AlP (P42/mnm, No. 136)
functional: r²SCAN
density: 2.24 g/cm^3
formation energy ΔEcp relative to the most competing phases: 72 meV atom⁻¹
cohesive energy of the solid: 4.16 eV atom⁻¹
experiment: AlP (F-43m): cohesive energy = 4.26 eV per atom (bulk 3D crystal); AlP (cubic, F-43m): density = 2.4 g/cm³ (300 K)

CsMgH3 (P63/mmc)
functional: r²SCAN
density: 2.89 g/cm^3
formation energy ΔEcp relative to the most competing phases: 0 meV atom⁻¹
cohesive energy of the solid: 2.21 eV atom⁻¹

orthorhombic TiY2O5
functional: r2SCAN+rVV10
density: 4.78 g/cm^3
formation energy ΔEcp relative to the most competing phases: -12 meV atom⁻¹
cohesive energy of the solid: 7.27 eV atom⁻¹

BeOsGe (Fdd2, No. 43)
functional: r²SCAN
density: 12.33 g/cm^3
formation energy ΔEcp relative to the most competing phases: 12 meV atom⁻¹
cohesive energy of the solid: 5.45 eV atom⁻¹

ZnK2Sb (R3m, No. 160)
functional: r²SCAN
density: 2.61 g/cm^3
formation energy ΔEcp relative to the most competing phases: 149 meV atom⁻¹
cohesive energy of the solid: 1.79 eV atom⁻¹
DOS at EF: 0.39 per eV per atom

AlGaAg2Te4 (I-4, No. 82)
functional: r²SCAN
density: 5.56 g/cm^3
formation energy ΔEcp relative to the most competing phases: 0 meV atom⁻¹
cohesive energy of the solid: 3.04 eV atom⁻¹

Zr2H3Se (P63/mmc, No. 194)
functional: r²SCAN
density: 6.44 g/cm^3
formation energy ΔEcp relative to the most competing phases: 205 meV atom⁻¹
cohesive energy of the solid: 4.17 eV atom⁻¹
DOS at EF: 0.63 per eV per atom

SnInAg4CsAs4Se12 (I-4, No. 82)
functional: r2SCAN+rVV10
density: 5.26 g/cm^3
cohesive energy of the solid: 3.13 eV atom⁻¹

YAsO3 (P21/c, No. 14)
functional: r2SCAN+rVV10
density: 4.73 g/cm^3
formation energy ΔEcp relative to the most competing phases: 61 meV atom⁻¹
cohesive energy of the solid: 5.85 eV atom⁻¹

PbSn2GeTe4 (Cm)
functional: r2SCAN+rVV10
density: 6.78 g/cm^3
formation energy ΔEcp relative to the most competing phases: 24 meV atom⁻¹
cohesive energy of the solid: 3.27 eV atom⁻¹

Au3Ag3Ge10P12 (R3m, No. 160)
functional: r²SCAN
density: 6.06 g/cm^3
formation energy ΔEcp relative to the most competing phases: 29 meV atom⁻¹
cohesive energy of the solid: 3.57 eV atom⁻¹

CuNi4Co3Si16 (R-3m, No. 166)
functional: r²SCAN
density: 4.99 g/cm^3
formation energy ΔEcp relative to the most competing phases: 35 meV atom⁻¹
cohesive energy of the solid: 4.98 eV atom⁻¹
DOS at EF: 0.14 per eV per atom